DFT results

| crystal | system | theory | remark | result |
|---|---|---|---|---|
| F_O defect in melt-quenched amorphous InGaZnO4 (quench rate: 3 K/ps) | O site originally coordinated by Ga (1.82 Å), Zn (1.91 Å) and In (2.07 Å) | HSE | a learned potential made the glass; not checked against measurements; one site in one model; the ion has left its site, so it's more like an interstitial near a neutral vacancy; includes a lasting rearrangement of the glass | E_CBM - E(+/-) -0.45 eV |
| interstitial O in a non-crystalline In-Ga-Zn mixed oxide (In:Ga:Zn = 1:3:6 by moles of metal) | at a site where it rests at charge 0 as a peroxide ion, with O bonded to Ga at 2.25 Å, In at 2.27 Å, and O bonded to Ga at 1.92 Å, Zn at 2.03 Å, Zn at 2.27 Å | DD-PBE0 | a learned potential made the glass; not checked against measurements, and a related check on crystals missed; one site in one model | E_CBM - E(0/2-) 1.40 eV; E(0/2-) - E_VBM 2.31 eV |
| N on O's site in amorphous In-Zn oxide (In:Zn = 1:2) | at an O site originally bonded to Zn at 1.96 Å, Zn at 2.03 Å, In at 2.06 Å, In at 2.46 Å | HSE | a learned potential made the glass; not checked against measurements, and a related check on crystals missed; the RPA puts such levels lower in energy; one site in one model | E_CBM - E(+/-) 0.55 eV |
| interstitial O in non-crystalline In-Zn oxide of metal ratio In:Zn = 5:1 | where, in charge state 0, a peroxide bond joins an O lying 2.26 and 2.33 Å from two In atoms to an O lying 2.06 Å from Zn and 2.29 and 2.36 Å from two In atoms | r²SCAN | a learned potential made the glass; not checked against measurements, and a related check on crystals missed; a single hole may be bound too weakly; one site in one model | E_CBM - E(0/-) 0.13 eV; E_CBM - E(-/2-) 0.36 eV; E(0/-) - E_VBM 0.57 eV; E(-/2-) - E_VBM 0.34 eV |